DFT results

Crystal & Symmetry & System & Theory & Calculated smallest direct gap [eV] \\
\hline
In2Al5As7 & I-4m2 & -1.5% biaxial strain in the (110) plane & PBEsol & 1.041 \\
ordered W0.5Mo0.5O2 & - & sheet & PBE & 1.793 \\
B12GeC2 & Cm & +2.4% [001] uniaxial strain & rev-vdW-DF2 & 1.978 \\
PbSe & - & sheet & PBE & 1.226 \\